Simulation summary

Compound & Symmetry & Method & Result \\
\hline
Pd$_{3}$PtS$_{4}$ & Fmmm, #69 & r²SCAN & G$_{Hill}$ 24.62 GPa; E$_{Hill}$ 69.07 GPa; maximum phonon frequency at Γ (simulation cell) 429.6 cm-1; excess enthalpy over a mechanical mixture of P42/mmc PtS and P42/mmc PdS -1.176 meV atom⁻¹; Voigt-Reuss-Hill Poisson ratio ν$_{VRH}$ 0.403; longitudinal wave velocity of the polycrystalline aggregate 4.614 km s⁻¹ \\
SnB2TiS6 & R-3 & GGA-PBEsol & G$_{Hill}$ 25.97 GPa; E$_{Hill}$ 67.25 GPa; C11 121.2 GPa; C12 44.17 GPa; C13 38.63 GPa; C33 53.08 GPa \\
Y$_{2}$VPO$_{8}$ & I$\bar{4}$m2, #119 & PET-OMAD-S (machine-learned potential) & G$_{Hill}$ 54.84 GPa; E$_{Hill}$ 144.8 GPa; maximum phonon frequency at Γ (simulation cell) 999.4 cm-1; excess enthalpy over a mechanical mixture of I41/amd YPO$_{4}$ and I41/amd YVO$_{4}$ 4.049 meV atom⁻¹; Voigt-Reuss-Hill Poisson ratio ν$_{VRH}$ 0.320; longitudinal wave velocity of the polycrystalline aggregate 6.954 km s⁻¹ \\
Mg2Pt3Si & R-3m & SevenNet-l3i5 (machine-learned potential) & G$_{Hill}$ 47.89 GPa; E$_{Hill}$ 129.8 GPa; C11 221.6 GPa; C12 120.9 GPa; C13 98.13 GPa; C33 275.0 GPa \\